At the GGA-PBEsol level, Y₄As₂Te₃ [P6̄m2] (remark: doubtful: the cell is unstable against strain in DFT) shows an elastic constant C11 of 60.45 GPa, an elastic constant C12 of 82.77 GPa, an elastic constant C13 of 21.19 GPa, an elastic constant C33 of 98.20 GPa and an elastic constant C44 of 10.73 GPa.